When an O atom occupying a Sb lattice site (O_Sb) in zinc-blende GaSb (q = -1, O relaxed off-site, no electron–phonon scattering, defect density 1e20 cm⁻³) is calculated with PBEsol (partly with r2SCAN force constants) + T-matrix and Boltzmann transport (remark: the same calculation in r2SCAN missed its lab check on dopants that give free carriers; from a small supercell, whose images affect the defect strongly; the host's gap nearly or wholly closes in this functional; sensitive to a small gap between the defect's levels), the mode-averaged phonon scattering rate at 0.5 THz due solely to defect-induced mass disorder is 0.048 ns⁻¹, the mode-averaged phonon scattering rate at 1 THz due solely to defect-induced mass disorder is 0.89 ns⁻¹, the mode-averaged phonon scattering rate at 1.5 THz due solely to defect-induced mass disorder is 8.4 ns⁻¹, the mode-averaged phonon scattering rate at 2 THz due solely to defect-induced mass disorder is 31 ns⁻¹ and the mode-averaged phonon scattering rate at 3 THz due solely to defect-induced mass disorder is 16 ns⁻¹.